Compound, System, Theory, Remark, Result
gas-phase dissociative ionization e⁻ + TiCl3(NMe2) → TiCl3⁺ + NMe2 + 2 e⁻, -, PBE0-D3(BJ)//ωB97X-D3(BJ), not checked against measurements, thermochemical threshold energy at 0 K 11.97 eV
adsorbed Si atom on RhAl(110) with mixed Al–Rh termination, "1.3 Si/nm², most stable site", rev-vdW-DF2, -, largest displacement of a host atom 0.11 Å; strain energy of the host lattice 0.23 eV
cubic diamond (C), "substitutional Sr, defect charge -1, spin moment 1 μ_B, 1×10²⁰ defects per cm³, phonon-electron scattering not included", r2SCAN + T-matrix and Boltzmann transport, this method missed its lab check on dopants that give free carriers; leaves out scattering by the defect's spin or reorientation; its structure depends on the supercell's size, mean phonon-defect scattering rate from the mass change alone (4 THz) 2.5 ns⁻¹; mean phonon-defect scattering rate from the mass change alone (6 THz) 27 ns⁻¹; mean phonon-defect scattering rate from the mass change alone (8 THz) 380 ns⁻¹; mean phonon-defect scattering rate from the mass change alone (12 THz) 160 ns⁻¹; mean phonon-defect scattering rate from the mass change alone (16 THz) 67 ns⁻¹; mean phonon-defect scattering rate from the mass change alone (24 THz) 76 ns⁻¹
"heavily tellurium-doped GaN (P63mc, 6.25% of the nitrogen replaced, 2.7×10²¹ dopant atoms/cm³)", "periodic neutral impurities, r2SCAN lattice of the undoped host, spin-orbit coupling neglected", DFT-r2SCAN, not checked against measurements; its carriers are neither clearly free nor bound; the valence band edge is ill-defined, calculated mean energy of the Te p level in the gap (above the valence band edge) 0.63 eV; calculated bottom of the Te p level in the gap (above the valence band edge) 0.30 eV; calculated top of the Te p level in the gap (above the valence band edge) 1.13 eV; filling of the Te p level in the gap 100 %; share on Te of the Te p level in the gap 39 %